Simulation summary

NiCu (space group Pnma)
functional: r²SCAN
average volume per atom: 10.9 A^3/atom

Y2AgSi2 (space group C2/m)
functional: r²SCAN
average volume per atom: 20.8 A^3/atom

LaYRh2 (space group P4/mmm)
functional: r²SCAN
average volume per atom: 21.4 A^3/atom

CaCuSn2 (space group Immm)
functional: r²SCAN
average volume per atom: 23.6 A^3/atom